Calculated properties

According to transition-state theory on rev-vdW-DF2//r2SCAN+rVV10, the reaction Ru(tmm)(CO)3 → Ru(tmm)(CO)2* + CO* (Ru(tmm)(CO)3 = tricarbonyl(trimethylenemethane)ruthenium) at a full inhibitor layer of butanoic acid (bound by nPrCOOH → C4H7O2* + ½ H2; 5.6 per nm²) on bare TiN(100) surface (1.78 nm² slab cell, gas phase at 10 Pa) (remark: not checked against measurements; from a constrained structure, not a true saddle; with estimated vibrations) has a log10 of the reactive sticking coefficient at 250 °C of -51.9.